Calculated properties

tetragonal Zr<sub>2</sub>SnGeO<sub>8</sub> (#121); PBEsol (remark: doubtful: it includes the strain energy of another functional's geometry); energy of mixing from Zr3GeO8 and Sn3GeO8 in the I-42m structure: 19.26 meV/atom
ZrSn2GeO8 (I-4); PBE (remark: doubtful: it includes the strain energy of another functional's geometry); energy of mixing from Zr3GeO8 and Sn3GeO8 in the I-42m structure: 3.336 meV/atom